Formula; Symmetry; Theory; Result
Ba3O(CO4); Pnma; DD-r2SCANH with spin-orbit coupling; excess of the least direct gap over the band gap by DD-r2SCANH 0.00 eV
GaIn3As3Sb at −1.2% strain; -; DFT (PBEsol); energy above the binaries 36.0 meV per atom